First-principles data

Compound; Space group; Case; Functional; Lattice constant a [Å]; Lattice constant b [Å]; Lattice constant c [Å]; Mean distance from the doped site to its 4 nearest neighbours [Å]; Change in volume per atom [%]
Cu3SbS4; Pmn21; Hg substituting for Cu (site 1 of 2), 1 in 12; r²SCAN; 7.603; 6.583; 6.363; 2.571; 2.860